DFT results

Calculations on monoclinic Mo3La2O12 (C2/c, #15) with r2SCAN meta-GGA yield an elastic constant (C46) of 0.8 GPa.

Calculations on monoclinic Ni4Mg2La3 (C2/m, #12) with r2SCAN meta-GGA yield an elastic constant (C46) of -2.3 GPa.